Computed values

Within HSEsol, Si2GeO6 [C2] (remark: doubtful: it includes the strain energy of another functional's geometry) is found to have an energy of mixing from SiO2 and GeO2 in the P3221 structure of 7.250 meV/atom.